Experiment gives unstrained WO3 (P21/c) a band gap of 2.62 eV. At the GW (G₀W₀@PBEsol) level, ReO3-type WO3 (biaxially strained by +0.75% in the (001) plane) shows a calculated band gap of 1.00 eV.